DFT results

According to r2SCAN, zinc selenate (ZnSeO4) (Cmcm) has an average ħω_LO of 48 meV.